First-principles data

| crystal | system | functional | fraction of the mode's kinetic energy on the defect H atom that is closer to its nearest C | fraction of the mode's kinetic energy on the defect H atom that is farther from its nearest C | kinetic energy distribution (KED) fraction for one carbon atom 1.01 Å from the defect's hydrogen | angle of the motion from a ⟨111⟩ direction (for the defect's H with the shorter distance to its nearest C) [degrees] |
|---|---|---|---|---|---|---|
| cubic diamond (C) | interstitial H atom next to an interstitial H atom, charge 0, C3v symmetry, local vibrational mode: the 2nd highest of 3, shared by the defect's H and H | DFT (r2SCAN) | 0.72 | 0.22 | 0.05 | 0 |